crystal; symmetry; case; method; remark; result; experiment
La3Co3Sb4; I-43d; -; DFT (PBE); -; theoretical gap between filled and empty bands at the mesh's k-points, which can be wider than the band gap (0 if under 0.1 eV) 0.00 eV; -
Sn2NbMo2S10; P-3m1; -; rVV10; -; energy of formation -0.64 eV per atom; -
MgCd2Se3; P3m1, trigonal; P3m1-type order, 17% pairs of dissimilar atoms; DFT (PBE); -; "density 4.662 g/cm³; mean distance to the nearest neighbour 2.644 Å; lattice constant a 4.345 Å; lattice constant c 21.18 Å"; -
CuPb3O4; Fmm2, orthorhombic; at the lattice parameters of CuSn3O4; rev-vdW-DF2; -; "hole mass (harmonic mean over directions) 2.262 m_e; largest spin moment on one atom 0.385 μB"; -
Hf2TiVO8; Cm, monoclinic; (100) biaxial strain, ε_∥ = +2%, ε_⊥ = 0; DFT (r2SCAN); -; "largest spin moment on one atom 0.748 μB; mean in-plane stress, positive in tension 7.111 GPa"; -
Hf2Zr3O10; R-3m, rhombohedral; +2% (0001) biaxial strain; RPBE; -; mean electron mass 0.90 electron masses; -
SnGeSe2; Pmc21; -; rVV10; without LO-TO splitting; top optical phonon 202 cm⁻¹; -
MnTe; P63/mmc, hexagonal; P = 1 GPa; SCAN; -; largest spin moment on one atom 4.073 μB; MnTe (NiAs type, P63/mmc) at ambient pressure: ordered moment 5 μB (for Mn)
delta-TiH2; -; uniaxial strain ε = -2.4% along [111]; DFT (PBEsol); without LO-TO splitting; top optical phonon 1364 cm⁻¹; -
CdZn3Se2Te2; Pm, monoclinic; (001) biaxial strain, ε_∥ = +2.4%, ε_⊥ = 0; SevenNet-0 (machine-learned potential); -; "energy relative to the unstrained cell 9.598 meV/atom; mean in-plane stress, positive in tension 2.165 GPa"; -
Ga6Al2P7As; P3m1, trigonal; +0.75% (0001) biaxial strain; DFT (r2SCAN); -; volume 20.8 Å³ per atom; -
Ga2PAs; P-4m2, tetragonal; -; DFT (LDA); -; volume 21.2 Å³ per atom; -